First-principles data

1. diffusion of the interstitial C along the coincidence interface of Si-terminated NiSi2(111) with Ta-terminated WC-type TaN(0001), matched at 7:12 surface cells, rotated by 10.9°, TaN strained by -1% and -1%: GGA-PBEsol (remark: the same calculation in r2SCAN missed its lab check; an idealized interface) energy of the defect at the boundary minus that of the same defect in bulk NiSi2 -2.64 eV
2. diffusion of the pair of substitutional S and a vacancy on Si sites along the coincidence interface of Si-terminated NiSi2(111) with O-terminated α-quartz SiO2(0001), domain-matched at 7:4 surface unit cells, 19.1° twist, SiO2 carrying strains of 2.4% and 2.4%: r²SCAN (remark: this method missed its lab check; an idealized interface; metastable, as the host can rebuild around the defect) energy of the defect at the boundary minus that of the same defect in bulk NiSi2 -1.24 eV